Simulation summary

compound; symmetry; system; functional; remark; result
cubic CoSi₂; Fm3̄m; K in solid solution, element-rich limits at μ_i = μ_i(pure element) or where a vacancy formation energy reaches zero, other compounds neglected; RPBE on r2SCAN geometries; "the same calculation in r2SCAN missed its lab check; this route is in doubt"; "activation energy for Si-vacancy-mediated diffusion at equilibrium under Co-rich conditions, referenced to the most stable site 0.85 eV; equilibrium activation energy Q for diffusion via Si vacancies in the Si-rich limit, measured from its lowest-energy site 2.01 eV"
cubic RuSi; Pm3̄m; Li in solid solution, element-rich limits at μ_i = μ_i(pure element) or where a vacancy formation energy reaches zero, other compounds neglected; PBEsol on r2SCAN geometries; "the same calculation in r2SCAN missed its lab check; may not be converged with the cell's size; this route is in doubt"; "activation energy for Si-vacancy-mediated diffusion at equilibrium under Ru-rich conditions, referenced to the most stable site 2.65 eV; equilibrium activation energy Q for diffusion via Si vacancies in the Si-rich limit, measured from its lowest-energy site 3.57 eV"
orthorhombic TiSi; Pnma; Li in solid solution, element-rich limits at μ_i = μ_i(pure element) or where a vacancy formation energy reaches zero, other compounds neglected; optB86b-vdW on r2SCAN geometries; the same calculation in r2SCAN missed its lab check; "activation energy for Si-vacancy-mediated diffusion at equilibrium under Ti-rich conditions, referenced to the most stable site 3.59 eV; equilibrium activation energy Q for diffusion via Si vacancies in the Si-rich limit, measured from its lowest-energy site 6.81 eV"